LDA gives ordered Ta0.5Nb0.5P [Pm] (remark: doubtful: it includes the strain energy of another functional's geometry) an energy of mixing from TaP and NbP in the Cmcm structure of -2.923 meV/atom.